Computed values

We ran r²SCAN on the O7PbTi3 (100) surface (P2_1/m) (terminated by half a layer of Pb, with O beneath, from the bulk band edges) and found that its electron affinity χ is 3.20 eV.
When the (100) surface of BeCdSi2As4 (I-4) (ending in 2 As over BeCdSi2, from the bulk band edges) is calculated with HSE06, the electron affinity χ is 3.54 eV.